Simulation summary

| crystal | space group | theory | remark | formation energy [eV/atom] |
|---|---|---|---|---|
| O7Sb2Sn2 | Fd-3m | GGA-PBE | doubtful: it includes the strain energy of another functional's geometry | -1.2 |